Calculations on rhombohedral TaLiO$_3$ [R3c] (LiNbO$_3$-type, uniaxial strain perpendicular to (0001), lateral lattice parameters fixed) with HSE06 on r²SCAN geometries (remark: not checked against measurements; in r2SCAN an instability sets in before the peak) yield a theoretical strength in uniaxial strain estimated at the r2SCAN peak-stress strain of 29.6 GPa.